DFT results

| compound | symmetry | system | functional | remark | result |
|---|---|---|---|---|---|
| NiFeO(PO$_4$) | Pnma | (100) surface plane, top layer O, then FeO$_2$P | r2SCAN+U | - | local magnetic moment of the topmost Fe atoms 3.76 Bohr magnetons; local magnetic moment of the topmost Ni atoms 1.64 Bohr magnetons |
| Rh2FeSb | I4/mmm | (112) surface, ending in Rh2FeSb over Rh2FeSb | r2SCAN | - | local magnetic moment of the topmost Fe atoms 3.41 Bohr magnetons |
| C14 TiZn$_2$ | P6$_3$/mmc | (10$\bar{1}$1) surface plane, top layer half a layer of Zn, then 2 Zn | r2SCAN | - | local magnetic moment of the topmost Ti atoms 1.17 Bohr magnetons |
| Y$_2$FeCrO$_6$ | P2$_1$/c | (111) surface plane, top layer O, then 3 O | r2SCAN+U | - | local magnetic moment of the topmost Cr atoms 2.25 Bohr magnetons; local magnetic moment of the topmost Fe atoms 3.75 Bohr magnetons |
| fcc Ni | - | (110) surface plane, top layer half a layer of Ni, then Ni | r2SCAN | - | local magnetic moment of the topmost Ni atoms 0.85 Bohr magnetons |
| Cr3Al | Pm-3n | (111) surface, ending in half a plane of Al over 3 Cr | r2SCAN | - | local magnetic moment of the topmost Cr atoms 3.50 Bohr magnetons |
| TiVO$_4$ | C2/m | (110) surface plane, top layer O, then O and V | r2SCAN+U | - | local magnetic moment of the topmost V atoms 0.74 Bohr magnetons |
| C36 HfZn2 | P63/mmc | (10-10) surface, ending in half a plane of Zn over Hf2Zn3 | r2SCAN | - | local magnetic moment of the topmost Hf atoms 0.55 Bohr magnetons |
| FeMo3S4 | P-1 | (010) surface, ending in FeS over S | r2SCAN | - | local magnetic moment of the topmost Fe atoms 3.23 Bohr magnetons |
| NaFeF$_3$ | Cmcm | (011) surface plane, top layer F, then F and F | r2SCAN+U | - | local magnetic moment of the topmost Fe atoms 3.38 Bohr magnetons |
| LiRuF$_6$ | R$\bar{3}$ | (0001) surface plane, top layer half a layer of Li, then 3 F | r2SCAN | - | local magnetic moment of the topmost Ru atoms 1.55 Bohr magnetons |
| Sc6IrO12 | R-3 | (10-11) surface, ending in 2 O over Sc | r2SCAN | - | local magnetic moment of the topmost Ir atoms 1.10 Bohr magnetons |
| Mg$_5$NiO$_6$ | C2/m | (111) surface plane, top layer Mg$_2$O$_2$, then MgNiO$_2$ | r2SCAN+U | - | local magnetic moment of the topmost Ni atoms 1.63 Bohr magnetons |
| MnCoGa | I4mm | (110) surface plane, top layer MnCoGa, then MnCoGa | r2SCAN | - | local magnetic moment of the topmost Mn atoms 3.76 Bohr magnetons; local magnetic moment of the topmost Co atoms 1.58 Bohr magnetons |
| Mg$_4$MnO$_5$ | C2/m | (201) surface plane, top layer half a layer of O, then Mg and O | r2SCAN+U | - | local magnetic moment of the topmost Mn atoms 4.17 Bohr magnetons |
| C6H12CaMnO12 | C2/c | (10-1) surface, ending in H (out of 3 H) over 2 H (out of 3 H) and C | r2SCAN+U+rVV10 | - | local magnetic moment of the topmost Mn atoms 4.25 Bohr magnetons |
| Fe$_2$MnSi | Fm$\bar{3}$m | (110) surface plane, top layer Fe$_2$MnSi, then Fe$_2$MnSi | r2SCAN | - | local magnetic moment of the topmost Mn atoms 3.41 Bohr magnetons; local magnetic moment of the topmost Fe atoms 2.49 Bohr magnetons |
| hollandite-type KCr$_4$O$_8$ | - | (001) surface plane, top layer KCr$_4$O$_8$, then KCr$_4$O$_8$ | r2SCAN | - | local magnetic moment of the topmost Cr atoms 0.86 Bohr magnetons |
| NiPS | P213 | (210) surface, ending in S (out of PS) over Ni, P (out of PS) and PS | r2SCAN | - | local magnetic moment of the topmost Ni atoms 0.01 Bohr magnetons |
| LaCo$_5$ | Imma | (011) surface plane, top layer half a layer of Co, then La | r2SCAN | - | local magnetic moment of the topmost Co atoms 2.06 Bohr magnetons |
| Ca$_3$Cu$_2$O$_4$Cl$_2$ | I4/mmm | (001) surface plane, top layer Cl, then Ca | r2SCAN | - | local magnetic moment of the topmost Cu atoms 0.49 Bohr magnetons |
| Ca2PtRhO6 | C2/m | (010) surface, ending in Ca2PtRhO6 over Ca2PtRhO6 | r2SCAN | - | local magnetic moment of the topmost Rh atoms 0.38 Bohr magnetons |
| D03-ordered Fe$_3$Al | - | (111) surface plane, top layer half a layer of Fe, then Fe and Al | r2SCAN | - | local magnetic moment of the topmost Fe atoms 2.86 Bohr magnetons |
| CuV3O8 | P-1 | (10-2) surface, ending in O over O | r2SCAN | - | local magnetic moment of the topmost V atoms 0.03 Bohr magnetons; local magnetic moment of the topmost Cu atoms 0.41 Bohr magnetons |
| MnC2O4·2H2O (100) | C2/c | outermost layer H, subsurface O | r2SCAN+U+rVV10 | - | local magnetic moment of the topmost Mn atoms 4.28 Bohr magnetons |
| MnFeGe | P$\bar{3}$m1 | (0001) surface plane, top layer half a layer of Mn, then Ge | r2SCAN | - | local magnetic moment of the topmost Mn atoms 3.92 Bohr magnetons; local magnetic moment of the topmost Fe atoms 2.29 Bohr magnetons |
| CrCoSi | Pnma | (100) surface plane, top layer Cr, then Co | r2SCAN | - | local magnetic moment of the topmost Cr atoms 3.39 Bohr magnetons; local magnetic moment of the topmost Co atoms 0.85 Bohr magnetons |
| UPtGa5 | P4/mmm | (112) surface, ending in 2 Ga over UPtGa | r2SCAN | - | local magnetic moment of the topmost U atoms 2.44 Bohr magnetons |
| BiMnS2Cl | Pnma | (100) surface, ending in half a plane of S over Bi | r2SCAN | - | local magnetic moment of the topmost Mn atoms 4.30 Bohr magnetons |
| SrGaMoO$_5$ | C2/c | (110) surface plane, top layer O, then Sr | r2SCAN+U | - | local magnetic moment of the topmost Mo atoms 0.48 Bohr magnetons |
| Sr$_2$Mn$_2$O$_5$ | Pbam | (100) surface plane, top layer half a layer of O, then O and SrO | r2SCAN+U | - | local magnetic moment of the topmost Mn atoms 3.74 Bohr magnetons |
| Dy2Cu(SO4)2(TeO3)2 | P-1 | (011) surface, ending in half a plane of O over half a plane of S2O2, O, half a plane of O and Dy | r2SCAN | 4f moments left out | local magnetic moment of the topmost Cu atoms 0.67 Bohr magnetons |